We ran DD-RSH-CAM on a vanadium-for-In substitution in Al<sub>3</sub>InP<sub>4</sub> (space group P-43m) (alloy with an ordered atomic arrangement) and found that its distance from the V atom to its nearest neighbour, P (charge 0) is 2.42 Å, its displacement of the V atom from the lattice site (charge 0) is 0.01 Å, its distance from the V atom to its nearest neighbour, P (charge -1) is 2.47 Å and its displacement of the V atom from the lattice site (charge -1) is 0.11 Å.